compound	space group	case	theory	Tr(κ$_L$)/3 at 300 K (BTE, ML interatomic potential) [W/(m K)]	lattice thermal conductivity along the most conductive direction at 300 K from the Boltzmann transport equation with a machine-learned potential [W/(m K)]	smallest principal value of the MLIP-based BTE lattice thermal conductivity tensor at 300 K [W/(m K)]	max-to-min anisotropy ratio of the phonon thermal conductivity at 300 K from BTE calculations with a machine-learned force field	Tr(κ$_L$)/3 of the isotope-pure crystal at 300 K from the phonon Boltzmann equation with an ML interatomic potential [W/(m K)]	mean ratio of phonon linewidth to phonon frequency at 300 K from the Boltzmann equation with MLIP force constants [%]
HfGe2O6	P42/mnm	temperature: 300, grain: 20	Boltzmann equation in PET-MAD, on a structure that the potential relaxed and DFT didn't	13.05	14.97	12.10	1.24	13.23	1.49
ZnBeTe$_2$	P$\bar{4}$m2	temperature: 300	Boltzmann equation in PET-MAD, on a structure that the potential relaxed and DFT didn't	22.75	23.66	20.92	1.13	24.70	0.56